| Formula | System | Method | Remark | Core-level O 1s binding energy (from the vacuum level of the adsorbate-free surface, calibrated to one measured line) [eV] | Core-level O 1s binding-energy shift (relative to the substrate's own line) [eV] | Initial-state part of the O 1s shift (relative to the substrate's own line) [eV] | Final-state (screening) part of the O 1s shift (relative to the substrate's own line) [eV] |
|---|---|---|---|---|---|---|---|
| α-cristobalite SiO2(101) with 4.9 single silanols per nm² | O atom (in C10H12HfLaO3; bonded to Hf and La; accepting an H bond from O) of the adsorbed product of the step Hf-O-H* + LaCp3 → Hf-O-La(C5H5)2* + CpH (earlier: HfCl4 binds at O-H and loses Cl as HCl, then H2O replaces the grafted group's Cl with OH, releasing HCl (three times)), coverage 0.61 per nm² | r²SCAN ΔSCF on r²SCAN+rVV10 geometries | its lab check passed, but had no case like this; the product may have lower forms | 535.51 | -2.46 | -1.14 | -1.32 |